First-principles data

## Sc$_2$SbO (Pmmn)
DFT-r2SCAN results
electrons per atom (filled shells, O 2p): 4.9
band centre from the Fermi level (filled shells, O 2p): -6.69 eV

## AcNpN$_3$ (R$\bar{3}$c)
DFT-r2SCAN results
electron mass (in the ab plane): 0.86 m_e
electron mass (along c): 0.96 m_e

## Co$_2$PdSe$_4$ (C2/m)
DFT-r2SCAN results
volume: 17.7 Å³ per atom

## MgRh$_2$Zn$_8$ (C2/m)
DFT-r2SCAN results
resistivity times mean free path along worst axis: 18.6 ×10⁻¹⁶ Ω m²

## C$_{22}$H$_{18}$O$_6$ (C2)
r²SCAN+SOC results
r2SCAN gap with the coupling: 2.31 eV

## Mg3Ga13 (Amm2)
DFT-r2SCAN results
states at the Fermi level: 0.38 per eV per atom

## PbBiO(AsO$_4$) (C2/m)
r²SCAN shifted to the HSE06 gap results
onset of direct absorption at 1 per μm: 3.91 eV
calculated onset above band gap: 0.15 eV
onset of direct absorption at 10 per μm: 4.94 eV
direct absorption at 589 nm: 0.00 per μm
efficiency of an ideal solar cell 0.5 μm thick by direct absorption: 0.1 %

## Ca$_3$ZnON$_2$ (P4/mmm)
DFT-r2SCAN results
elastic constant (C11): 176 GPa
elastic constant (C12): 39.3 GPa
elastic constant (C13): 50.9 GPa
elastic constant (C33): 238 GPa
elastic constant (C44): 40.0 GPa
elastic constant (C66): 64.5 GPa